Simulation summary

Compound, Symmetry, Case, Theory, Remark, Result
wurtzite ZnO, -, "N–vacancy defect pair (NO–VO), charge +1, Cs symmetry, further mode above the host's phonon bands: the only one, largest on an O with 4 Zn as neighbours", r2SCAN, -, wave number within the harmonic approximation 601 1/cm
OsAl, Pm-3m, "free-standing 0.85 nm thick (110) film, 4 atomic layers, 300 K, current along [001]", PBEsol + non-self-consistent spin-orbit coupling on rescaled r2SCAN geometries, not checked against measurements, ballistic conductance per unit width 11.0 G₀/nm; ballistic conductance per unit cross-sectional area 1.01 ×10¹⁵ S/m²; bulk-normalized ballistic conductance per area 0.829; conductivity normalised by its bulk value at the same constant τ 0.614